First-principles data

Cr1 Li8 Mn1 O8 P4 (No. 81), (201) slab by DFT (r2SCAN) (remark: perhaps lowered by a distortion) -> surface energy 1.00 J/m²
magnesium tungsten nitride (MgWN2) (No. 160) by DFT (r2SCAN) -> density 10.09 g/cm³, energy above competing phases 14 meV/atom, cohesive energy 5.88 eV/atom